Calculated properties

## Hf5Ru6Sn (space group Immm), (001) surface, 13.6 Å film
optB88-vdW results
average DOS within approximately ±0.2 eV of the Fermi level: 0.546 states/eV per atom

## Br2Cl4KMgSb (space group C2)
r²SCAN results
G_VRH: 6.14 GPa
E_Hill: 16.39 GPa
mixing energy relative to KMgSbCl6 and KMgSbBr6 in the P312 structure: -1.404 meV/atom
νH: 0.335
polycrystalline P-wave velocity: 2.934 km/s
polycrystalline shear wave velocity: 1.460 km/s